DFT results

Mg-Hf-Zr-Pd compound MgHfZrPd [P4mm, #99], (100) surface, a half-occupied layer of ZrPd termination above MgHf; r2SCAN; surface energy 1.82 J/m2